* ordered LaP0.5As0.5(11-20) slab in R-3m, 8.5 Å film: PET-OMat-S (machine-learned potential) E_surf 1.04 J m-2